First-principles data

Task: estimate the hybrid DFT (HSE06) result for complex of one oxygen vacancy and 2 fluorine atoms near the a-Al₂O₃/a-InGaZnO₄ interface (1.2 Å into the a-Al₂O₃ from interface 1) (remark: one site in one model; includes a wider rearrangement of the stack; not checked against measurements).
Answer: energy released on binding 2 free F atoms at constant charge 0 9.37 eV

Q: What does HISS give for complex of one oxygen vacancy and 2 fluorine atoms near the a-Al₂O₃/a-In₃GaZn₂O₈ interface (0.4 Å into the a-In₃GaZn₂O₈ from interface 1) (remark: one site in one model; not checked against measurements)?
A: The energy released on binding 2 free F atoms at constant charge 0 is 10.25 eV.

Task: estimate the hybrid DFT (HSE06) result for an O vacancy with added 2 F near the interface of SiO2 on the polar faces of GaN (0.7 Å into the amorphous SiO2 from interface 1, the Ga face, (0001), of GaN against SiO2) (remark: one site in one model; not checked against measurements).
Answer: energy released on binding 2 free F atoms at constant charge 0 10.72 eV, binding energy (positive if bound) relative to 2 free F atoms (Fermi level at the VBM of GaN) 7.19 eV, binding energy (positive if bound) relative to 2 free F atoms (Fermi level at mid-gap of GaN) 10.41 eV and binding energy (positive if bound) relative to 2 free F atoms (Fermi level at the CBM of GaN) 10.72 eV

Task: estimate the hybrid DFT (HSE06) result for an O vacancy with added 2 F near the interface of HfO2 on Si(001) (0.3 Å into the amorphous HfO2 from interface 1, the upper (001) face of Si against HfO2) (remark: one site in one model; the defect moves or rebonds away from this site; a nearby site is lower; not checked against measurements).
Answer: energy released on binding 2 free F atoms at constant charge 0 9.68 eV, binding energy (positive if bound) relative to 2 free F atoms (Fermi level at the VBM of Si) 9.68 eV, binding energy (positive if bound) relative to 2 free F atoms (Fermi level at mid-gap of Si) 9.68 eV and binding energy (positive if bound) relative to 2 free F atoms (Fermi level at the CBM of Si) 9.68 eV

Q: What does DFT (r2SCAN) give for an O vacancy with added 2 F near the interface of amorphous SiO2 on amorphous InGaZnO4 (2.2 Å into the amorphous InGaZnO4 from interface 2) (remark: one site in one model; not checked against measurements)?
A: The energy released on binding 2 free F atoms at constant charge 0 is 9.55 eV.

Q: What does hybrid DFT (HSE06) give for an O vacancy with added 2 F near the interface of orthorhombic Hf0.5Zr0.5O2(100) on amorphous SiO2 (in orthorhombic Hf₀.₅Zr₀.₅O₂, 0.3 Å from interface 1) (remark: one site in one model; not checked against measurements)?
A: The energy released on binding 2 free F atoms at constant charge +1 is 8.47 eV, the energy released on binding 2 free F atoms at constant charge 0 is 10.43 eV, the binding energy (positive if bound) relative to 2 free F atoms (Fermi level at mid-gap of orthorhombic Hf0.5Zr0.5O2) is 8.29 eV and the binding energy (positive if bound) relative to 2 free F atoms (Fermi level at the CBM of orthorhombic Hf0.5Zr0.5O2) is 9.37 eV.

Task: estimate the hybrid DFT (HSE06) result for complex of one oxygen vacancy and 2 fluorine atoms near the a-HfO₂/a-InGaZn₄O₇ interface (6.7 Å into the a-InGaZn₄O₇ from interface 1) (remark: one site in one model; a nearby site is lower; a lower state of another sort isn't counted; not checked against measurements).
Answer: energy released on binding 2 free F atoms at constant charge 0 8.90 eV

Q: What does DFT (r2SCAN) give for an O vacancy with added 2 F near the interface of amorphous HfO2 on amorphous InGa3Zn2O8 (1.4 Å into the amorphous InGa3Zn2O8 from interface 1) (remark: one site in one model; includes a wider rearrangement of the stack; not checked against measurements)?
A: The energy released on binding 2 free F atoms at constant charge 0 is 9.24 eV.